First-principles data

Calculations on a C atom (in C4H10Ga; bonded to 2 H, C and Ga; one of 2 alike) of reacted GaEt3 (split into C4H10ClGa (with Cl from the slab, on Cl) and C2H5 (on Ge)) on Si0.5Ge0.5(100)(2×1) surface with one chlorine atom bonded to each end of every dimer (0.82 nm⁻² coverage) with r²SCAN+rVV10 (remark: one random arrangement of the alloy; other products may be lower) yield an interatomic distance between bonded C and H atoms of 1.09 Å, an interatomic distance between bonded C atoms of 1.53 Å, an interatomic distance between bonded C and Ga atoms of 1.96 Å and a height above the topmost non-hydrogen atom of the adsorbate-free surface of 1.8 Å.
Calculations on the vacancy-silicon pair (V_Ga–Si_Ga) in InGaZnO4 [P2/m] (ordered-cation model, N↑ − N↓ equivalent to 1 μB at q = -1 and 0 μB at q = -2, q = -1 not in its lowest-energy configuration but a metastable one) with r²SCAN (remark: one charge is never the lowest (negative U)) yield a total mass-weighted distortion ΔQ (-1/-2) of 1.53 amu^½ Å and a largest single-atom relaxation between charge states -1 and -2 of 0.08 Å.
With GGA-PBEsol, we obtain for the band of the bend of NH bonded to Hf and Si (mixed with the N-C stretch of CH3 bonded to N; 2 modes per cell) at the reacting site after the step N-H* + Hf(NEtMe)4 → N-Hf(NEtMe)3* + HNEtMe on Si(100)-(2×1), with one NH2 and one H on each dimer, and every NH2 on the same side of the row (1.2 nm² cell) (remark: not checked against measurements; the product may have lower forms) an IR intensity per cell with the field normal to the surface of 51 km/mol.
Calculations on SiH2I2* → SiHI2* + H* on CsCl-type RuSi(110), Ru/Si termination, 3.1 PF3 per nm² precoverage (surface cell area 0.97 nm²) with rev-vdW-DF2 (remark: this method missed its lab check on clean surfaces' barriers; it may split as it lands) yield an activation energy (Ea) relative to the adsorbed reactant state of 0.05 eV.
Calculations on hydrogen at the symmetric [1-10] tilt boundary Σ3 (112) of fcc iridium (interstitial dopant, areal concentration 1.38×10¹⁸ m⁻²) with r²SCAN + Landauer transport (remark: this method missed its lab check on pure metals' clean boundaries; may not be converged) yield an added area-specific resistance vs. the undoped boundary of -0.013 fΩ m², a RA product of 0.561 fΩ m², a mean reflection coefficient for electrons of 52.8 % and a specific Landauer conductance (per unit area) of 0.9408 ×10¹⁵ S/m².
Calculations on P-site Bi at the 30° In-core Shockley partial in InP [F-43m] (Burgers vector 1/6⟨112⟩, line along ⟨110⟩, glide plane (111), core structure: glide set, with its core atoms paired along the line, one defect per 16.7 Å of line) with r²SCAN (remark: this method missed its lab check in Si) yield a defect–dislocation binding energy at EF = EV + 0.56 eV, positive for attraction of 0.44 eV and a defect–dislocation binding energy at EF = EV + 1.01 eV, positive for attraction of 0.43 eV.
Calculations on Cu on Y's site in cubic Y2O3 [Ia-3] (charge +2, spin 1, on the Y site with 6 O at a mean 2.28 Å, about C1 symmetry, nucleus: Cu with 4 O at 1.85 to 1.90 Å, part of the defect, 3.05 Å from the atom with the most spin) with HSE06 (remark: transition-metal guests' couplings missed their lab check; a lower, rearranged state exists) yield an isotropic hyperfine coupling constant a_iso for ⁶³Cu of -5.92 MHz and an anisotropic part (A∥ − A_iso)/2 of the ⁶³Cu hyperfine interaction of 3.51 MHz.
With HISS, we obtain for the nitrogen-iron pair (N_i–Fe_Ga) in alpha-GaN (spin-polarized, total moment 4 μB at charge state +2 and 3 μB at charge state +1) (remark: may be a broken-symmetry spin state; this method missed its lab check) an E(2+/+) - E_VBM of 0.54 eV and an E_CBM - E(2+/+) of 3.52 eV.